Calculated properties

* As1 Si2 Sr5 (No. 140): DFT-r2SCAN G 26.3 GPa, elastic modulus (E) 63.6 GPa, Poisson's ratio σ 0.21, ρ 3.74 g/cm3, bulk modulus (K) 35.6 GPa, A^U 0.22
* As1 Ga3 La2 Pt4 (No. 115): DFT-r2SCAN σ_abs/V for a small spherical nanoparticle in water at λ = 400–700 nm 23 μm²/μm³, σ_abs/V for a small spherical nanoparticle in water at λ = 700–1350 nm 5.5 μm²/μm³
* Lu6 O12 W1 (No. 148): DFT-r2SCAN bulk/shear modulus ratio 2.19, longitudinal sound velocity v_L 5.22 km/s, transverse speed of sound 2.78 km/s, Debye velocity 3.11 km/s, Θ_D 396 K, theoretical minimum κ_L 1.1 W/(m K)
* Hg1 Sn1 Yb1 (No. 186), 119Sn Mössbauer spectrum: DFT-r2SCAN Sn Mössbauer shift δ (w.r.t. CaSnO3 or SnO2) 1.90 mm/s, quadrupolar splitting for Sn -0.23 mm/s, principal EFG component V_zz at the Sn site 2.76 ×10²¹ V/m², EFG asymmetry parameter η at the Sn site 0.00
* Ga4 Pt1 Ru1 Sc2 (No. 38): DFT-r2SCAN reflectivity (450 nm) 50 %, reflectivity (550 nm) 48 %, reflectivity (633 nm) 55 %, reflectivity (650 nm) 55 %
* CaMn2O4 (P21/m): r2SCAN+U shifted to the HSE06 gap static index of refraction (electronic only) 1.99, high-frequency dielectric constant 3.96, index of refraction at 589 nm 2.05, long-wavelength birefringence 0.252, birefringence at 589 nm 0.280, Abbe's number 24 [experiment: CaMn2O4 (marokite, Pbcm): refractive index = 2.42 (at 589 nm, greatest principal value, approximate)]
* Ra2NiNpO6 (Fm-3m): r2SCAN+U V/N 14.9 Å3/atom
* In2 Pt9 Sn1 (No. 123): DFT-r2SCAN average interband contribution to Im(ε) in the 800–2500 nm range 30
* rhodium diphosphide (No. 58): DFT-r2SCAN real permittivity ε′ at 633 nm 16, imaginary permittivity ε″ at 633 nm 12
* ferruccite (sodium tetrafluoroborate) (No. 63): r2SCAN shifted to the HSE06 gap refractive index along the a axis at 589 nm 1.32, refractive index n_b at 589 nm 1.33, c-axis refractive index at 589 nm 1.32 [experiment: refractive index = 1.301 (at 589 nm, least principal value), refractive index = 1.3012 (orthorhombic, at 589 nm, middle principal value)]
* La2Pt6Zn (P-3m1): DFT-r2SCAN E_form -0.97 eV/atom
* N2 O3 Ti3 (No. 63): DFT-r2SCAN electron DOS effective mass 1.6 m_0, effective density of states at the conduction band edge at 300 K 5.2e+19 per cm³, spacing of the two lowest CBs 0.05 eV, hole effective mass 0.96 m_0, valence-band density-of-states effective mass 0.95 m_0, N_V (300 K) 2.3e+19 per cm³
* magnesium hexafluorostannate (No. 225): DFT-r2SCAN incompressibility 82 GPa
* La1 Ni1 Si2 (No. 63): DFT-r2SCAN Bader partial charge averaged over La sites 1.48 e, Bader partial charge averaged over Ni sites -0.72 e, Bader partial charge averaged over Si sites -0.38 e
* Ca3Zn7Ga4 (C2/m): DFT-r2SCAN (remark: metallic, and in good metals electrons carry most of the heat) bulk/shear modulus ratio 1.42, longitudinal sound velocity v_L 4.74 km/s, transverse speed of sound 2.86 km/s, Debye velocity 3.16 km/s, Θ_D 357 K, theoretical minimum κ_L 0.84 W/(m K)
* Au2 Bi1 Ca1 (No. 225): DFT-r2SCAN Bader partial charge averaged over Ca sites 1.42 e, Bader partial charge averaged over Au sites -0.84 e, Bader partial charge averaged over Bi sites 0.25 e
* As1 Cs1 F6 Rb2 (No. 14): r2SCAN + SOC spin splitting of the valence band 0.00 meV, spin-splitting parameter α of the valence band 0.00 eV Å, energy separation of the spin-split conduction bands 0.00 meV, linear spin-splitting coefficient of the conduction band 0.00 eV Å
* K3Na3CuBr8 (C2/m): r2SCAN+rVV10 shifted to the HSE06 gap calculated absorption onset relative to the band gap 0.54 eV, absorption threshold for vertical transitions at α = 10 μm⁻¹ 2.89 eV, direct contribution to the absorption coefficient at 589 nm 0.52 per μm, theoretical maximum power conversion efficiency of a 0.5 μm thick solar cell from direct absorption 12.3 %
* Cu2 Ga2 Ir1 Pd1 Ti2 (No. 115): DFT-r2SCAN (remark: metallic, and in good metals electrons carry most of the heat) bulk/shear modulus ratio 5.57, longitudinal sound velocity v_L 4.74 km/s, transverse speed of sound 1.80 km/s, Debye velocity 2.04 km/s, Θ_D 252 K, theoretical minimum κ_L 0.80 W/(m K)
* Cs1 S4 Tl1 W1 (No. 11): r2SCAN+rVV10 ∂E_g/∂p -69.3 meV/GPa, calculated volumetric deformation potential of the energy gap 1.35 eV, calculated change in the smallest direct energy gap per unit volumetric strain 0.88 eV, bulk modulus (K) 19.5 GPa
* Ag2 Bi5 Sr5 (No. 12): r2SCAN+rVV10 V/N 32.8 Å3/atom
* Cr32 N3 (No. 10): DFT-r2SCAN average atomic basin volume of chromium from Bader analysis 12.7 Å^3, average atomic basin volume of nitrogen from Bader analysis 9.1 Å^3
* Li4 O6 Sn1 Ti1 (No. 5): DFT-r2SCAN average atomic basin volume of lithium from Bader analysis 3.0 Å^3, average atomic basin volume of titanium from Bader analysis 6.7 Å^3, average atomic basin volume of tin from Bader analysis 9.6 Å^3, average atomic basin volume of oxygen from Bader analysis 14.1 Å^3
* Ca4Ni2RuC5 (C2/m): DFT-r2SCAN size of the Ru NMR quadrupolar coupling C_Q 220 MHz, highest Ru NQR frequency 59.0 MHz
* Al3 Ni1 Zr2 (No. 166): DFT-r2SCAN real permittivity ε′ at 633 nm -0.13, imaginary permittivity ε″ at 633 nm 18
* Ba4 Lu1 O12 Re2 (No. 166): DFT-r2SCAN principal EFG component V_zz at the Lu site 0.49 ×10²¹ V/m², EFG asymmetry parameter η at the Lu site 0.00, size of the Lu NMR quadrupolar coupling C_Q 41.3 MHz, highest Lu NQR frequency 8.85 MHz, principal EFG component V_zz at the Re site 2.13 ×10²¹ V/m², EFG asymmetry parameter η at the Re site 0.00
* C2 P1 Sn1 Ta4 (No. 187): DFT-r2SCAN (remark: metallic, and in good metals electrons carry most of the heat) κ_e (Wiedemann–Franz, 300 K) 29 W/(m K), bulk/shear modulus ratio 2.01, longitudinal sound velocity v_L 5.25 km/s, transverse speed of sound 2.87 km/s, Debye velocity 3.20 km/s, Θ_D 390 K, theoretical minimum κ_L 1.0 W/(m K)
* Ga1 Nb2 Ru3 (No. 123): DFT-r2SCAN σ_abs/V for a small spherical nanoparticle in water at λ = 400–700 nm 7.3 μm²/μm³, σ_abs/V for a small spherical nanoparticle in water at λ = 700–1350 nm 4.0 μm²/μm³
* Bi2 Li8 Po1 (No. 71): DFT-HSE06 calculated direct gap E_g^dir 1.12 eV, calculated band-gap energy (incl. SOC) 0.54 eV, calculated min. direct gap (incl. SOC) 0.61 eV
* As1 Co1 Rh1 (No. 129): DFT-r2SCAN magnetization M 0.00 μB/atom
* Ta1 Te4 W1 (No. 31): r2SCAN+rVV10 real permittivity ε′ at 633 nm 7.9, imaginary permittivity ε″ at 633 nm 10
* Mn1 Se4 Sr1 Y1 (No. 11): r2SCAN+rVV10 E_form -1.66 eV/atom